DFT results

When the decomposition of surface-bound CN to surface-bound carbon and nitrogen atoms on aluminum/scandium-terminated Al3Sc(111) is calculated with RPBE//rev-vdW-DF2 (remark: the surface itself rearranges), the activation barrier from the adsorbed reactant is 0.88 eV.
When dissociative ionization of gaseous SCl by electron impact to form S⁺ + Cl + 2 e⁻ is calculated with CCSD(T)//ωB97X-D3(BJ) (remark: not checked against measurements), the thermochemical threshold energy at 0 K is 13.05 eV.
We ran B2GP-PLYP-D3(BJ)//ωB97X-D3(BJ) on electron-impact ion-pair formation of Ca⁺ and O⁻ from gas-phase CaO (remark: not checked against measurements) and found that its thermochemical threshold energy at 0 K is 8.50 eV.
When the reaction [NbO(OH)3(H2O)2] + NH2OH ⇌ [NbO(NH2OH)(OH)3(H2O)] + H2O in aqueous solution (ligand, in any protonation state: hydroxylamine) is calculated with PBE0-D3(BJ)/SMD//B3LYP-D4 with no outer waters (remark: not checked against measurements, and ωB97M-V/SMD's mean absolute error on binding constants is 8.1 log units), the log10 of the equilibrium constant at 25 °C is 4.0.
We ran B2GP-PLYP-D3(BJ)//ωB97X-D3(BJ) on the gas-phase dissociation SnMe(OH) → Sn(OH) + CH3 (remark: not checked against measurements) and found that its bond dissociation energy at 0 K is 2.42 eV.
We ran r²SCAN on the W-doped (11-23)[1-100] symmetric tilt GB in hcp Ru (area per solute atom of 0.83 nm²) (remark: only its sign was checked against measurements; the host has moments that may be an artifact) and found that its Rice-Wang change in the work of separation per solute atom (negative if embrittling) (solute left where the cleavage finds it) is 0.59 eV and its change in the work of separation per area (solute left where the cleavage finds it) is 0.11 J/m².
When the first transition state in the aqueous oxidation of the Si-Ge bond of SiH2(OH)-Ge(SiH3)3 (a cluster model of SiGe) by peracetic acid (3 further explicit waters, etchant at 1 mol/L, multistep oxidation; at this point: Si-O forms and H transfer) is calculated with ωB97M-V/SMD//B3LYP-D4, the Si-Ge Wiberg bond order (bond to the leaving group) is 0.89, the intrinsic atomic orbital charge on the central Si is 0.94 e, the intrinsic atomic orbital charge on the leaving Ge is -0.34 e and the Si-O Wiberg bond order (forming bond) is 0.30.
We ran r²SCAN+rVV10 on a shorted metal-ferroelectric-metal structure of Pca2_1 ZrO2(001) with O-terminated RuO2(100) as top and bottom electrodes (8 cation planes thick, rutile RuO2 strained to fit the film, abrupt single-domain model, polarization counted from cubic fluorite, polarity named as it started, planes counted from the interface that the polarization points away from) (remark: not checked against measurements; the film's middle turned into the tetragonal phase; an electrode reconstructed) and found that its density of states at the Fermi level in cation plane 1 is 0.036 per eV per cation, its density of states at the Fermi level in cation plane 2 is 0.0019 per eV per cation, its density of states at the Fermi level in cation plane 3 is 0.00017 per eV per cation, its density of states at the Fermi level in cation plane 4 is 1.9e-05 per eV per cation, its density of states at the Fermi level in cation plane 5 is 2.2e-05 per eV per cation and its density of states at the Fermi level in cation plane 6 is 0.00021 per eV per cation.
When P42/nmc-phase Hf0.5Zr0.5O2 whose cation sites are 12.5% Sm and whose O sites are 3.12% vacant, the vacancies compensating the dopant (zero stress, one Hf14Zr14Sm4O62 special quasirandom structure (SQS)) is calculated with HSE (remark: not checked against measurements; the tetragonal cell is distorted, and is tetragonal only on average; nearer to cubic than to tetragonal; 4f levels left out), the calculated band gap (counting any defect levels) is 5.6 eV.
When Br⁺ fragment ion production via e⁻ + CHFBrI → CHFI + Br⁺ + 2e⁻ in the gas phase is calculated with r²SCAN-D4//ωB97X-D3(BJ), the thermochemical threshold energy at 0 K is 14.45 eV.
We ran r²SCAN-D4//ωB97X-D3(BJ) on electron-impact ion-pair formation of Ni⁺ and Br⁻ from gas-phase NiBr (remark: not checked against measurements) and found that its thermochemical threshold energy at 0 K is 8.29 eV.
When a pair of neutral Sc and In atoms in vacuum (lowest state found, φ defined by V(r) = (Z_1Z_2e²/4πε_0r)φ(r)) is calculated with scalar-relativistic r²SCAN (remark: not checked against measurements), the screening function (1.3 Å apart) is 0.00411, the screening function (1.4 Å apart) is 0.00302, the screening function (1.5 Å apart) is 0.00221, the screening function (1.6 Å apart) is 0.00161, the screening function (1.8 Å apart) is 0.000801 and the screening function (2 Å apart) is 0.000341.
We ran r²SCAN on Ti at the Σ9 symmetric tilt grain boundary with [1-10] tilt axis and (221) habit plane in fcc Cu (area per solute atom of 0.77 nm²) (remark: this method missed its lab check) and found that its segregation energy from a substitutional site in bulk Cu (negative if bound) (most stable site) is -0.23 eV.
We ran ωB97M-V without VV10//ωB97X-D3(BJ) on gaseous InEt(hmds) (name: (bis(trimethylsilyl)amido)(ethyl)indium) (remark: not checked against measurements) and found that its mean static electronic polarizability is 29.7 Å³.
When the elementary step CH3CCH* + * → CH2CCH* + H* on θ-CuAl2(001) with Al termination is calculated with rev-vdW-DF2 (remark: not checked against measurements), the reaction energy (each species adsorbed separately) is 0.21 eV.
We ran RPBE//r²SCAN+rVV10 on the reaction Mo(NtBu)2(NMe2)2 → Mo(NtBu)2(NMe2)* + NMe2* (Mo(NtBu)2(NMe2)2 = bis(tert-butylimido)bis(dimethylamido)molybdenum) on bare tungsten(110) (1.48 nm² supercell) (remark: r2SCAN+rVV10 missed its lab check on barriers; a higher saddle may lie on the way; the saddle may be that of another motion) and found that its activation barrier (from the adsorbed state) is -0.44 eV and its transition-state energy (relative to the separated reactants) is -0.97 eV.